Computed values

Sc4ON3 (Pm-3m) | r2SCAN | magnetic moment: 0.00 μB per atom
NiV(PO4)2 (P21/m) | r2SCAN+U | formation energy per atom: -2.27 eV per atom
Hg2TlBi2 (I4/mmm) | r2SCAN+rVV10 | formation energy per atom: 0.09 eV per atom
MoReO6 (Fm-3m), (211) surface | r2SCAN+U | surface energy per unit area: 0.61 J/m2
ScTi2B6(10-13) (P6/mmm) | r2SCAN | work function Φ: 4.14 eV
NiGa2S4 (P-3m1) | r2SCAN+rVV10 (remark: without scattering by spins) | phononic thermal conductivity κph parallel to the crystallographic a axis at 300 K from the BTE at the r2SCAN level: 25.90 W/(m K) | b-axis lattice thermal conductivity at 300 K from the Boltzmann transport equation with r2SCAN: 25.90 W/(m K) | κph ∥ c (300 K, BTE, r2SCAN): 2.83 W/(m K) | average lattice thermal conductivity κL at 300 K without isotope scattering (Boltzmann transport equation, r2SCAN): 18.64 W/(m K) | lattice thermal conductivity along the most conductive direction at 300 K (dispersion-corrected r2SCAN): 25.9 W/(m K)
BeAl2Ta2O9 (R-3c) | r2SCAN | V/N: 9.6 A^3/atom
TlPuO4 (P21/c) | r2SCAN | V/N: 16.7 A^3/atom
Sr2ZrTi(BO3)4 (P-1), gap: HSE06, wavelength: 589, thickness: 500 | r2SCAN with independent particles and HSE06's gap | polarization-dependent absorption edge shift: 0.03 eV | linear absorption coefficient at a wavelength of 589 nm: 0.00 per μm | photovoltaic efficiency limit for an absorber thickness of 500 nm: 0.0 % | electronic contribution to the relative permittivity at the independent-particle level: 3.27 | Abbe no.: 36.9
FeAsP(001) (Pmn21), NSP calculation | r2SCAN | surface energy per unit area: 1.60 J/m2
BaCu9Au4 (I4/mcm) | r2SCAN | magnetic moment: 0.00 μB per atom
wurtzite GaN (P63mc), temperature: 300, grain: 20 | Boltzmann equation in PET-MAD, on a structure that the potential relaxed and DFT didn't | relative coherence contribution to the lattice thermal conductivity at 300 K (BTE, machine-learned potential): 0.07 % | proportion of heat-carrying phonon scattering due to 4-phonon interactions at 300 K (Peierls-Boltzmann equation, machine-learning force field): 6.3 % | mean free path above which phonons carry half of the heat at 300 K (Boltzmann transport, machine-learned potential): 319.7 nm | MLIP lattice thermal conductivity in the a direction at 300 K from the phonon BTE: 214.16 W/(m K) | κph,b (300 K, MLIP + BTE): 214.16 W/(m K) | lattice thermal conductivity along [001] at 300 K obtained by solving the BTE with MLIP force constants: 214.31 W/(m K); vs lab value: thermal conductivity 2 W/(cm K) (single crystal, 1e+18 carriers per cm³, in the basal plane, 298 K, n-type, laser flash), thermal conductivity 225 W/(m K) (wurtzite, along c, low defect density, natural isotopes)
BaLa2ZnO5 (I4/mcm) | r2SCAN | ρ: 6.74 g/cm³ | E_hull (compound itself excluded from the hull): -18 meV atom⁻¹ | crystal binding energy relative to isolated atoms: 5.91 eV per atom
Na2Ni5CoO12 (P2/m) | r2SCAN+U | formation energy per atom: -1.08 eV per atom
WB2S4 (P3m1) | r2SCAN+rVV10 | ρ: 5.07 g/cm³ | E_hull (compound itself excluded from the hull): 14 meV atom⁻¹ | crystal binding energy relative to isolated atoms: 5.42 eV per atom
CsGaSe2 (C2/c) | HSE06 | magnetic moment: 0.00 μB per atom